First-principles data

- tetragonal Nb5Sr2O9 (space group P4/mmm, no. 123), O_i diffusion, path: the easiest that leads in all three directions: r²SCAN on a learned potential's paths 3D migration barrier 2.33 eV
- orthorhombic Bi3Ba2 (space group Immm, no. 71), Va_Bi migration, path: the easiest that leads in all three directions: r²SCAN+rVV10 on a learned potential's paths 3D migration barrier 1.91 eV
- tavorite iron fluorosulfate (space group C2/c, no. 15), F_i diffusion, ion charge: -1, path: the easiest that leads in all three directions: r²SCAN+U on a learned potential's paths 3D migration barrier 0.43 eV
- orthorhombic strontium orthostannate (space group Cmce, no. 64), Va_Sr migration, ion charge: 2, path: the easiest that leads in all three directions: r²SCAN on a learned potential's paths 3D migration barrier 3.33 eV